DFT results

[PET-OMAD-S (machine-learned potential)] Li2SnGeSe2S2 [Fmm2] (remark: without LO-TO splitting): ω_max(Γ) = 375 cm⁻¹
[DFT-PBEsol] ordered Ca₂CuSb₀.₅As₀.₅Bi [Cm, No. 8] (remark: without LO-TO splitting): ω_max(Γ) = 242 cm⁻¹
[DFT-PBEsol] Cu₂HgSnSe₂Te₂ [Fmm2, No. 42], +0.5% uniaxial strain along [010] (remark: without LO-TO splitting): ω_max(Γ) = 203 cm⁻¹
[SevenNet-l3i5 (machine-learned potential)] Cu₂PS₄ [I4̄2m, No. 121], +2.4% biaxial strain in the (001) plane (remark: without LO-TO splitting): ω_max(Γ) = 468 cm⁻¹
[DFT-PBEsol] Ti₂PdNi₃Al₂ [P4̄m2, No. 115], +4.5% shear strain between [001] and [100] (remark: without LO-TO splitting): ω_max(Γ) = 362 cm⁻¹
[PET-OMAD-S (machine-learned potential)] Mg₃Cu₂Pb [P4/mmm, No. 123] (remark: without LO-TO splitting): ω_max(Γ) = 275 cm⁻¹
[DFT-r2SCAN] ZnCrP2O7 [P1] (remark: without LO-TO splitting): ω_max(Γ) = 1137 cm⁻¹
[DFT (LDA)] GeBi₄Te₇ [P3̄m1, No. 164], -2.4% uniaxial strain along [11-20] (remark: without LO-TO splitting): ω_max(Γ) = 154 cm⁻¹